First-principles data

Crystal, Symmetry, Case, Theory, Remark, Result
AlCl3 adsorbed on Al-terminated θ-CuAl2(001) precovered with 1.1 iPr-amd per nm², -, "1.83 nm² cell, iPr-amd: N,N'-diisopropylacetamidinate", rev-vdW-DF2, this method missed its lab check on clean surfaces, adsorption energy E_ads (negative = bound) -2.02 eV
electron-induced heterolytic cleavage SnCl3(O2CH) → SnCl2(O2CH)⁺ + Cl⁻ in the gas phase, -, -, CCSD(T)//ωB97X-D3(BJ), not checked against measurements, thermochemical threshold at 0 K 7.89 eV
B1 MgO, -, "Sc-vacancy pair (ScMg–VMg), charge +1, spin 1, about C2v symmetry, nucleus: Mg with 6 O at 2.06 to 2.12 Å, 2.12 Å from the atom with the most spin", DFT-HSE06, "HSE06, which gave the structure, may spread the hole too far; the isotropic part lacks core polarization", principal value of A(²⁵Mg) with the lowest magnitude 1.74 MHz; ²⁵Mg principal hyperfine coupling constant of intermediate magnitude 1.79 MHz; largest-magnitude principal value of the ²⁵Mg hyperfine tensor 2.07 MHz
surface step MoCl4* + SiH3* → MoCl3* + SiH3Cl* on the silicon-terminated (110) face of Mo5Si3, -, -, r²SCAN+rVV10//rev-vdW-DF2, this method puts whole depositions too far uphill; a bond is so stretched that an adsorbate may be little more than its pieces, reaction energy with each species adsorbed separately -0.57 eV
"breaking of the Si-O bond in a cluster model of SiO2, SiF3-OSiH3, on reaction with HF in the aqueous phase", -, "plus 2 explicit H2O, etchant conc. 1 M, proceeding associatively", ωB97M-V/SMD//B3LYP-D4, this method missed its lab check, "reactant complex (RC) electronic energy relative to infinitely separated reactants -26.8 kJ/mol; TS1 electronic energy relative to infinitely separated reactants (Si-F bond forming, H transferring) -22.1 kJ/mol; first-intermediate (adduct) electronic energy relative to the free reactants -52.8 kJ/mol; TS2 electronic energy relative to the reactant asymptote, Si-O formation with H transfer -27.3 kJ/mol; electronic energy change on forming the second intermediate (an adduct) from the isolated reactants -60.9 kJ/mol; electronic energy of the third saddle point (Si-O breaking) relative to the separated-reactant limit -32.9 kJ/mol"
"bare NiSi(010), in the setting Pnma, whose b is the shortest axis", -, "surface Ni atom (bonded to H and 4 Si, and to Si of the adsorbate; 0.2 Å above the adsorbate-free surface's top heavy atom) beside intact adsorbed SiH3(NMe2), coverage 0.89 per nm²", r²SCAN ΔSCF on r²SCAN+rVV10 geometries, "its lab check passed, but had no case like this; the thin slab distorts; the surface is metastable, as it has a lower form", Ni 2p3/2 chemical shift referenced to the substrate's own Ni 2p3/2 line 0.02 eV; initial-state contribution to the substrate-referenced nickel 2p3/2 binding-energy shift -0.09 eV; final-state relaxation term in BE(Ni 2p3/2) − BE(substrate Ni 2p3/2) 0.11 eV
monoclinic HfO2, P21/c, "Rh on the Hf site (RhHf), charge +2, spin 3/2, about C1 symmetry, nucleus: O with 1 Rh at 1.90 Å and 2 Hf at 2.13 Å, 1.9 Å from the atom with the most spin", DFT-HSE06, "a lower, rearranged state exists", PAW-sphere p spin population of the atom 0.093 electrons
aqueous-phase rupture of the Si-H bond of the Si model Si(SiH3)2F-H by OH⁻ accompanied by N(CH3)4⁺, -, "associative mechanism, 3 additional explicit waters, preformed etchant complex at 1 mol/L", r²SCAN-D4/SMD//B3LYP-D4, this method missed its lab check, "ΔG of the adduct intermediate with respect to the separate reactants at 25 °C -20.6 kJ/mol; G(TS2) − G(separated reactants) for Si–H cleavage with 2 H transfers at 25 °C 10.1 kJ/mol; G_rel of the product complex (25 °C, reference: infinitely separated reactants) -101.2 kJ/mol"
wurtzite AlN, P63mc, "O-Zr pair (ON–ZrAl), charge 0, spin 1, about Cs symmetry, nucleus: Zr with 4 N at 2.10 to 2.69 Å and 1 O at 2.21 Å, part of the defect and with the most spin", PBEsol on HSE06 geometries, the ground state is unsure, spin density integrated over the atom's Voronoi cell 0.958 electrons
BiSbTe3, P2/m, "Mo on the Sb site (MoSb), ordered compound, μ_i set to the pure elements", DFT-HSE06, an unsure finite-size correction; a hybrid suits this metal reservoir poorly; not checked against measurements, defect formation energy at mid-gap 0.17 eV; favored charge state for the Fermi level at the gap center 0.00 e; formation energy E_f of the defect with charge 0 for a Fermi level at the top of the valence band 0.17 eV
bare zinc-blende ZnS(110), -, "recoil ejection of Zn from the surface, Zn bonded to 3 S atoms of the slab and 0.56 Å lower than the highest atom, initial velocity along the outward normal, 1.22 nm² supercell, T = 0 K", DFT-r2SCAN, on a coarse k-mesh that may miss the band edges, calculated band gap E_g of the slab prior to recoil 3.64 eV
alpha-cristobalite SiO2 (101) surface carrying 4.9 × 10¹⁴ single silanols/cm², -, "band of the Si-O stretch of O bonded to Hf and Si (mixed with the bend of OH bonded to Hf and Si; Hf-O stretch of O bonded to Hf and Si; one mode per cell) at the reacting site before the step O-HfCl(OH)2* + H2O → O-Hf(OH)3* + HCl (earlier: HfCl4 binds at O-H and loses Cl as HCl, then H2O replaces the grafted group's Cl with OH, releasing HCl (twice)), simulation cell of 1.6 nm²", rev-vdW-DF2, such values missed their lab check in r2SCAN+rVV10, harmonic wavenumber 1011 cm^-1
wurtzite GaN, P63mc, "Mn on Ga's site next to interstitial H, net spin 3 μB at charge +2 and 4 μB at charge +1", DFT-r2SCAN, "the pair isn't bound at some charges; the carrier changes its orbital on the way; such barriers missed their lab check, and real ones can be far lower", "classical activation energy for hole capture at charge +1, from the CC diagram 0.08 eV"
"Ge dangling bond with two Ge and one Si back-bond near the SiO2/Si0.25Ge0.75(001) interface, the Si0.25Ge0.75 relaxed", -, "0.5 Å into the Si0.25Ge0.75 from interface 2, total charge 0, reaction: Ge-H + HF → Ge-F + H2", DFT-HSE06, one path at one site in one model; the products have a lower arrangement; not checked against measurements, energy of the final configuration relative to an isolated uncharged passivated centre and one HF molecule in vacuum 0.63 eV
"hydroxylated α-Al2O3(0001), with 15.3 bridging OH per nm²", -, "C atom (bonded to 2 H, C and Al; one of 3 alike) of intact adsorbed Al(iBu)3, coverage 0.73 per nm²", HSE06 ΔSCF on r²SCAN+rVV10 geometries, not checked against measurements, "core-level C 1s binding-energy shift (relative to C bonded to 2 H, C and Al in gaseous Al(iBu)3) -1.66 eV"
C, Fd-3m, "interstitial N at the 30° Shockley partial, Burgers vector 1/6⟨112⟩, line along ⟨110⟩, glide plane (111), core structure: glide set, with its core atoms paired along the line, one defect per 10.1 Å of line", DFT-r2SCAN, not checked against measurements, (+1/0) transition level above the bulk valence band maximum for the defect at the dislocation core 0.72 eV; (0/-1) transition level above the bulk valence band maximum for the defect at the dislocation core 2.57 eV; bulk defect level (+1/0) above E_v 0.21 eV; bulk defect level (0/-1) above E_v 3.47 eV